| Formula | Space group | Theory | Result |
|---|---|---|---|
| trigonal HfNa<sub>2</sub>Br<sub>6</sub> | P-31m, no. 162 | r2SCAN+rVV10 | m<sub>n</sub>* parallel to the (001) plane 2.8 m_e; effective electron mass in the c direction 10 m_e |
| tetragonal Ga<sub>2</sub>InIr<sub>2</sub> | P4/mbm, no. 127 | r²SCAN | wavelength of the dip in reflectivity 630 nm; reflectance R(λ<sub>dip</sub>) 53 % |
| tetragonal Tl<sub>2</sub>GeI<sub>2</sub>Cl<sub>2</sub> | I4/mmm, no. 139 | r2SCAN+rVV10 shifted to the HSE06 gap | calculated absorption onset energy minus bandgap 0.01 eV; lowest photon energy with direct absorption coefficient α<sub>dir</sub> ≥ 10 μm⁻¹ 2.95 eV; α<sub>dir</sub>(589 nm) 8.0 per μm; ideal solar cell efficiency for a 0.5 μm thick absorber with direct absorption only 23.8 % |
| I-Cu2MoS4 | I-42m | r2SCAN+rVV10 | Mo quadrupolar coupling constant C<sub>Q</sub> (absolute value) 1.76 MHz; highest Mo NQR frequency 0.527 MHz; principal EFG component V<sub>zz</sub> at the S site 3.42 ×10²¹ V/m²; η<sub>Q</sub>(S) 0.90; S quadrupolar coupling constant C<sub>Q</sub> (absolute value) 5.74 MHz; highest S NQR frequency 3.24 MHz |